A Sc–Li defect pair (Sc$_\text{Al}$–Li$_\text{Al}$) in AlN (charge 0, spin 1, about Cs symmetry, nucleus: Sc with 5 N at 2.02 to 2.88 Å, part of the defect, 4.42 Å from the atom with the most spin) was studied in PBEsol on HSE06 geometries (remark: transition-metal guests' couplings missed their lab check), where its a$_{iso}$(⁴⁵Sc) equals -0.15 MHz and its b(⁴⁵Sc) (where A$_∥$ = a + 2b) equals 3.96 MHz.